## Ir5Cu2Ni (R-3m, No. 166)
DFT (r2SCAN) results
remark: doubtful: it includes the strain energy of another functional's geometry
formation energy from the elements: 0.30 eV atom⁻¹

## Zr2GaB (R-3m, No. 166)
optB88-vdW results
remark: doubtful: it includes the strain energy of another functional's geometry
formation energy from the elements: -0.52 eV atom⁻¹

## MgMn3SSe3 (P3m1, No. 156)
DFT-PBEsol results
formation energy from the elements: -0.48 eV atom⁻¹

## Au7Al (P-1, No. 2)
DFT (r2SCAN) results
formation energy from the elements: -0.11 eV atom⁻¹